First-principles data

HSE06-D3(BJ)//r2SCAN+rVV10 predicts that the reaction N-H* + Hf(OiPr)4 → N-Hf(OiPr)3* + iPrOH (Hf(OiPr)4 = tetraisopropoxohafnium) at a full inhibitor layer of acetylacetone (enol) (bound by Hacac + NH2* → C5H7O2* + NH3; 3.4 per nm²), less one molecule per cell, on a-Si3N4 surface bearing 4.3 NH2 groups and 4.3 NH groups per nm² (lateral cell area: 1.16 nm²) (remark: not checked against measurements; from a constrained structure, not a true saddle; its edge-sharing tetrahedra may be unusually reactive; one patch of a glass that a learned potential made; the slab has a lower form) has an ETS − E(separated reactants) of 1.75 eV and a TS energy on the inhibited surface relative to that on the uninhibited surface, each at its best site of 2.97 eV.
r2SCAN-D4//ωB97X-D3(BJ) predicts that the SbHI + H⁻ channel of DEA to gaseous SbH2I (remark: not checked against measurements) has a thermochemical reaction threshold ΔE(0 K) of 1.90 eV.
PBEsol on rescaled r2SCAN geometries predicts that an unsupported 0.62-nm-thick nanosheet with (111) faces, made of nickel disilicide (Fm-3m) (6 atomic layers, Si termination top and bottom, bulk-truncated d12(Si–Ni) = 0.78 Å, ordered F adatoms (8 nm⁻²) on the top face only, 300 K, I ∥ [1-21]) (remark: not checked against measurements) has a Sharvin conductance per unit width with EF shifted by -0.2 eV of 7.53 G₀/nm, a Sharvin conductance per unit width with EF shifted by -0.1 eV of 6.93 G₀/nm, a Sharvin conductance per unit width with EF shifted by +0.1 eV of 4.03 G₀/nm and a Sharvin conductance per unit width with EF shifted by +0.2 eV of 3.55 G₀/nm.
rev-vdW-DF2 predicts that one Ir atom on free-standing pristine monolayer 1H-TaS2 (where it lands, in a periodic sheet of 48 atoms) has a work function Φ from the vacuum level on the atom's side of 5.83 eV.